{"compound": "barium zirconium titanium oxide (Ba3ZrTi2O9)", "space_group": "P4/mmm, #123", "system": "+1% biaxial strain in the (001) plane, other dimensions held", "method": "GGA-PBEsol", "strain energy Es [meV/atom]": 2.990, "direction-averaged in-plane stress σip (positive for tension) [GPa]": 3.904}
{"compound": "barium lead titanium oxide (BaPbTi2O6)", "space_group": "P4/mmm, #123", "system": "-1% biaxial strain in the (110) plane", "method": "MACE-MPA-0+D3(BJ) (machine-learned potential)", "strain energy Es [meV/atom]": 2.881, "direction-averaged in-plane stress σip (positive for tension) [GPa]": -3.726}
{"compound": "manganese zinc telluride (MnZnTe2)", "space_group": "Cm, #8", "system": "+0.75% biaxial strain in the (010) plane", "method": "MACE-MPA-0 (machine-learned potential)", "strain energy Es [meV/atom]": 0.745, "direction-averaged in-plane stress σip (positive for tension) [GPa]": 0.508}
{"compound": "rock-salt ZnO", "system": "+2% uniaxial strain along [110]", "method": "r²SCAN", "strain energy Es [meV/atom]": 2.039, "longitudinal stress in uniaxial tension (+) or compression (−) [GPa]": 3.807}
{"compound": "corundum-type In2O3", "space_group": "R-3c", "system": "+3% biaxial strain in the (0001) plane", "method": "CHGNet 0.3.0 (machine-learned potential)", "strain energy Es [meV/atom]": 15.28, "direction-averaged in-plane stress σip (positive for tension) [GPa]": 6.351}
{"compound": "CaCdZnS3", "space_group": "P3m1", "system": "-1% biaxial strain in the (0001) plane", "method": "GGA-PBE", "strain energy Es [meV/atom]": 1.540, "direction-averaged in-plane stress σip (positive for tension) [GPa]": -0.840}
{"compound": "delafossite LuAgO2", "space_group": "R-3m", "system": "+1% uniaxial strain along [11-20]", "method": "GGA-PBEsol", "strain energy Es [meV/atom]": 0.610, "longitudinal stress in uniaxial tension (+) or compression (−) [GPa]": 1.468}
{"compound": "manganese cobalt telluride (MnCoTe2)", "space_group": "Pmma, #51", "system": "-3% biaxial strain in the (001) plane", "method": "GGA-PBEsol", "remark": "doubtful", "strain energy Es [meV/atom]": 16.62}
{"compound": "Ir-Co compound IrCo2", "space_group": "P3m1, #156", "system": "+1% uniaxial strain along [1-100], other dimensions held", "method": "MACE-MPA-0 (machine-learned potential)", "strain energy Es [meV/atom]": 1.865, "longitudinal stress in uniaxial tension (+) or compression (−) [GPa]": 4.732}
{"compound": "GeSi5N8", "space_group": "I-4, #82", "system": "+1.6% biaxial strain in the (001) plane", "method": "GGA-PBEsol", "strain energy Es [meV/atom]": 5.239, "direction-averaged in-plane stress σip (positive for tension) [GPa]": 5.451}
{"compound": "magnesium nickel iron oxide (MgNiFe4O8)", "space_group": "R3m, #160", "system": "-2.4% biaxial strain in the (0001) plane, other dimensions held", "method": "r²SCAN", "remark": "not the ground state; doubtful", "strain energy Es [meV/atom]": 18.33}
{"compound": "3R-CuRhO2", "system": "+1.2% biaxial strain in the (0001) plane", "method": "PET-OMAD-S (machine-learned potential)", "strain energy Es [meV/atom]": 1.818, "direction-averaged in-plane stress σip (positive for tension) [GPa]": 2.066}
{"compound": "hafnium titanium niobium nitride (HfTi2Nb2N5)", "space_group": "R-3m, #166", "system": "+1.2% uniaxial strain along [11-20]", "method": "PET-MAD-S 1.6 (machine-learned potential)", "strain energy Es [meV/atom]": 1.167, "longitudinal stress in uniaxial tension (+) or compression (−) [GPa]": 3.004}
{"compound": "Fe-Co-Pt-Ni compound FeCoPtNi", "space_group": "Pmmm, #47", "system": "-1.2% biaxial strain in the (010) plane", "method": "EAM (force field)", "strain energy Es [meV/atom]": 1.449, "direction-averaged in-plane stress σip (positive for tension) [GPa]": -1.716}
{"compound": "niobium molybdenum nitride (NbMoN2)", "space_group": "P-6m2, #187", "system": "+4.5% shear strain between [0001] and [1-100]", "method": "PET-OMat-S (machine-learned potential)", "strain energy Es [meV/atom]": 16.25, "shearing stress (τ) [GPa]": 10.88}
{"compound": "PbSi5N8", "space_group": "R-3m", "system": "+3% biaxial strain in the (0001) plane", "method": "PET-OMat-S (machine-learned potential)", "strain energy Es [meV/atom]": 29.98, "direction-averaged in-plane stress σip (positive for tension) [GPa]": 15.72}
{"compound": "Ti-Co-Ni compound TiCo2Ni", "space_group": "P4/mmm, #123", "system": "+1.6% biaxial strain in the (100) plane, other dimensions held", "method": "EAM (force field)", "strain energy Es [meV/atom]": 5.880, "direction-averaged in-plane stress σip (positive for tension) [GPa]": 4.496}
{"compound": "Li2BiAsF12", "space_group": "P-1", "system": "+0.8% biaxial strain in the (001) plane", "method": "GGA-PBE", "strain energy Es [meV/atom]": 0.190, "direction-averaged in-plane stress σip (positive for tension) [GPa]": 0.260}
{"compound": "Zn2As2O7", "space_group": "C2/m, #12", "system": "+1.5% biaxial strain in the (100) plane, other dimensions held", "method": "GGA-PBE", "strain energy Es [meV/atom]": 3.979, "direction-averaged in-plane stress σip (positive for tension) [GPa]": 3.690}
{"compound": "wurtzite SiC", "system": "+2% biaxial strain in the (0001) plane", "method": "PET-OMAD-S (machine-learned potential)", "strain energy Es [meV/atom]": 14.95, "direction-averaged in-plane stress σip (positive for tension) [GPa]": 11.04}
{"compound": "CuZr", "space_group": "Pm-3m", "system": "-1% biaxial strain in the (111) plane", "method": "PET-MAD-S 1.6 (machine-learned potential)", "strain energy Es [meV/atom]": 1.582, "direction-averaged in-plane stress σip (positive for tension) [GPa]": -1.453}
{"compound": "indium nitride (InN)", "system": "-0.75% biaxial strain in the (0001) plane", "method": "GGA-PBEsol", "strain energy Es [meV/atom]": 1.494, "direction-averaged in-plane stress σip (positive for tension) [GPa]": -1.925}
{"compound": "SnSi3O8", "space_group": "C2/m, #12", "system": "-2% uniaxial strain along [010]", "method": "PET-OMat-S (machine-learned potential)", "strain energy Es [meV/atom]": 5.643, "longitudinal stress in uniaxial tension (+) or compression (−) [GPa]": -10.06}
{"compound": "Mn3Co3Sn2", "space_group": "Amm2", "system": "-3% biaxial strain in the (001) plane, other dimensions held", "method": "CHGNet 0.3.0 (machine-learned potential)", "strain energy Es [meV/atom]": 15.60, "direction-averaged in-plane stress σip (positive for tension) [GPa]": -5.963}
{"compound": "baddeleyite (ZrO2)", "system": "+1% uniaxial strain along [001]", "method": "GGA-PBEsol", "strain energy Es [meV/atom]": 0.533, "longitudinal stress in uniaxial tension (+) or compression (−) [GPa]": 1.822}
{"compound": "Fe-Co-Ni compound FeCoNi2", "space_group": "Pmm2, #25", "system": "-2% biaxial strain in the (001) plane", "method": "MEAM (force field)", "strain energy Es [meV/atom]": 8.575, "direction-averaged in-plane stress σip (positive for tension) [GPa]": -6.276}
{"compound": "Pb6SSe3Te2", "space_group": "Pm, #6", "system": "+3% uniaxial strain along [001]", "method": "GGA-PBEsol", "strain energy Es [meV/atom]": 3.726, "longitudinal stress in uniaxial tension (+) or compression (−) [GPa]": 1.370}
{"compound": "Ga2TeSe", "space_group": "P-3m1, #164", "system": "-3.6% uniaxial strain along [0001], other dimensions held", "method": "PBE+D3(BJ)", "strain energy Es [meV/atom]": 5.598, "longitudinal stress in uniaxial tension (+) or compression (−) [GPa]": -1.854}
{"compound": "Bi3SbTe6", "space_group": "R3m, #160", "system": "-1.6% biaxial strain in the (0001) plane", "method": "SevenNet-0+D3(BJ) (machine-learned potential)", "strain energy Es [meV/atom]": 2.460, "direction-averaged in-plane stress σip (positive for tension) [GPa]": -0.766}
{"compound": "D022 TaAl3", "space_group": "I4/mmm", "system": "+2% uniaxial strain along [001], other dimensions held", "method": "PET-OMat-S (machine-learned potential)", "strain energy Es [meV/atom]": 4.997, "longitudinal stress in uniaxial tension (+) or compression (−) [GPa]": 4.783}
{"compound": "TiCoNi2Al2", "space_group": "P3m1", "system": "+3% biaxial strain in the (0001) plane", "method": "EAM (force field)", "strain energy Es [meV/atom]": 14.54, "direction-averaged in-plane stress σip (positive for tension) [GPa]": 4.972}
{"compound": "neodymium rhodium carbide (NdRh3C)", "space_group": "Pm-3m, #221", "system": "-1.5% biaxial strain in the (001) plane", "method": "r²SCAN", "strain energy Es [meV/atom]": 6.191, "direction-averaged in-plane stress σip (positive for tension) [GPa]": -4.434}